Within HISS, an O vacancy near the SiO2/4H-SiC(11-20) interface (interface 2, depth 1.7 Å into a-SiO2, 2 silicon neighbors) (remark: one site in one model; the carrier is trapped on other atoms nearby; the defect moves or rebonds away from this site; the same calculation in HSE06 missed its lab check) is found to have an effective correlation energy U (charge -1) of 0.39 eV.

O_i in a-InGaZnO4 (quench rate 270 K/ps) (at a site where it rests at charge 0 as a peroxide ion, with O bonded to Zn at 2.02 Å, Ga at 2.06 Å, and O bonded to Ga at 1.98 Å, Zn at 2.03 Å) was studied in r²SCAN (remark: a learned potential made the glass; not checked against measurements, and a related check on crystals missed; a single hole may be bound too weakly; one site in one model; includes a lasting rearrangement of the glass), where its effective correlation energy U equals 0.09 eV.

Within r²SCAN, interstitial H near the Al2O3/GaN(0001) interface (4.6 Å into amorphous Al2O3 from interface 2, N face (000-1) of GaN against Al2O3, bonded to 1 O at charge +1 and to 1 Al at charge -1) (remark: one site in one model; its depth differs with its charge; the same calculation in HSE06 missed its lab check) is found to have an effective correlation energy U (charge 0) of -3.18 eV.

interstitial O in amorphous In-Ga-Zn oxide (In:Ga:Zn = 2:3:1) (at a site where it rests at charge 0 as a peroxide ion, with O bonded to Ga at 1.93 Å, In at 2.18 Å, In at 2.41 Å, and O bonded to Ga at 2.04 Å, Ga at 2.25 Å) was studied in HSE (remark: a learned potential made the glass; not checked against measurements, and a related check on crystals missed; a single hole may be bound too weakly; one site in one model), where its effective correlation energy U equals -0.52 eV.

A Si dangling bond (backed by two Si and one Ge, a model of the Pb1 centre) near the interface of SiO2 on Si0.75Ge0.25(001) strained to Si (1.0 Å into the Si0.75Ge0.25 from interface 1) was studied in TASK (remark: one site in one model; the same calculation in HSE06 failed its lab check on Si and SiC), where its effective correlation energy U (charge 0) equals 1.05 eV.

interstitial O atom in the vicinity of the a-HfO2/a-InGaZnO4 interface (0.5 Å into the amorphous HfO2 from interface 1, bonded to 1 O + 1 Zn at charge +2, bonded to 1 Hf + 1 In + 1 Zn at charge -2) was studied in HISS (remark: one site in one model; its depth differs with its charge; the same calculation in HSE06 missed its lab check), where its effective correlation energy U (charge 0) equals 1.44 eV.

V_O near the a-HfO2/a-InGa3Zn2O8 interface (z = 1.4 Å into a-InGa3Zn2O8 (z = 0 at interface 1), bonding neighbors: 2 Ga, 1 Hf) was studied in r²SCAN (remark: one site in one model; includes a wider rearrangement of the stack; not converged with the cell's size; a lower structure may be missing; the same calculation in HSE06 missed its lab check), where its effective correlation energy U (charge +1) equals -1.84 eV.

A Si dangling bond (backed by three Si, a centre of the Pb family) near the interface of SiO2/Si(111) (0.9 Å on the silicon side of interface no. 2) was studied in r²SCAN (remark: one site in one model; the same calculation in HSE06 failed its lab check), where its effective correlation energy U (charge 0) equals 0.84 eV.

Within HSE06 (relaxed in HSE06), a peroxide defect (q = +2) formed by hole self-trapping in amorphous In-Ga oxide with In:Ga = 2:1 (within a few Å of an O site at the valence band maximum, originally coordinated to four In atoms at 2.14, 2.19, 2.20 and 2.27 Å) (remark: a learned potential made the glass; not checked against measurements, and a related check on crystals missed; one site in one model) is found to have an effective correlation energy U of -0.77 eV.

Within r²SCAN, an N vacancy near the interface of SiO2 on Si3N4 (4.6 Å into the amorphous Si3N4 from interface 1, at a site bonded to 3 Si) (remark: one site in one model; the same calculation in HSE06 missed its lab check) is found to have an effective correlation energy U (charge -1) of 0.46 eV.

V_O near the a-HfO2/a-Al2O3 interface (interface 2, depth 4.1 Å into a-HfO2, 3 hafnium neighbors) was studied in TASK (remark: one site in one model; a lower structure may be missing; the same calculation in HSE06 missed its lab check), where its effective correlation energy U (charge +1) equals 0.15 eV.

a-InGaZnO (In:Ga:Zn = 10:1:1) with one O atom replaced by N (O site, original bond lengths 1.84 Å (Ga), 2.04 Å (In), 2.14 Å (In)) was studied in HSE (remark: a learned potential made the glass; not checked against measurements, and a related check on crystals missed; a single hole may be bound too weakly; one site in one model), where its effective correlation energy U equals -0.16 eV.

Within r²SCAN, a peroxide defect formed by hole self-trapping (charge state +2) in amorphous In-Ga-Zn-O (In:Ga:Zn = 1:3:6) (within a few Å of an O site at the valence band maximum, originally coordinated to four Zn atoms at 1.96, 1.96, 2.02 and 2.04 Å) (remark: a learned potential made the glass; not checked against measurements, and a related check on crystals missed; a single hole may be bound too weakly; one site in one model; a lower form of another sort isn't counted; the holes would rather be in the valence band) is found to have an effective correlation energy U of -0.47 eV.

oxygen interstitial defect in amorphous In-Ga-Zn oxide of metal composition In:Ga:Zn = 3:1:1 (site where the 0 charge state forms a peroxide anion, one O coordinated to three In at 2.26, 2.29 and 2.31 Å, the other to two In at 2.27 and 2.28 Å) was studied in DD-PBE0 (remark: a learned potential made the glass; not checked against measurements, and a related check on crystals missed; a single hole may be bound too weakly; one site in one model), where its effective correlation energy U equals -0.40 eV.

an N vacancy near the interface of Si3N4 on the polar faces of GaN (5.3 Å into the amorphous Si3N4 from interface 2, the N face, (000-1), of GaN against Si3N4, at a site bonded to 3 Si) was studied in TASK (remark: one site in one model; includes a wider rearrangement of the stack; the defect moves or rebonds away from this site; the same calculation in HSE06 missed its lab check), where its effective correlation energy U (charge +1) equals 0.90 eV and its effective correlation energy U (charge 0) equals 0.56 eV.

oxygen interstitial defect in amorphous In-Ga-Zn oxide of metal composition In:Ga:Zn = 4:1:1 (site that forms a peroxide in charge state 0, with one O bonded to In at 2.12 and 2.29 Å and the other to Ga at 2.07 Å and In at 2.17 and 2.49 Å) was studied in HISS (remark: a learned potential made the glass; not checked against measurements, and a related check on crystals missed; a single hole may be bound too weakly; one site in one model; includes a lasting rearrangement of the glass), where its effective correlation energy U equals -0.64 eV.